* GaAsO$_{4}$ (space group C222$_{1}$, No. 20): SevenNet-l3i5+D3(BJ) (machine-learned potential) E$_{form}$ -1.5 eV atom⁻¹ [observed: GaAsO4 (P3121): formation enthalpy = -240.6 kcal/mol, or -1.739 eV/atom (298 K)]
* NiRh$_{2}$Al$_{3}$ (space group P$\bar{3}$m1, No. 164): SCAN (remark: doubtful: it includes the strain energy of another functional's geometry) E$_{form}$ -1.1 eV atom⁻¹
* Ga$_{3}$PAs$_{2}$ (space group Immm, No. 71): PBEsol E$_{form}$ -0.1 eV atom⁻¹
* GeH$_{3}$BrClF (space group Pnma, No. 62): rVV10 E$_{form}$ -0.5 eV atom⁻¹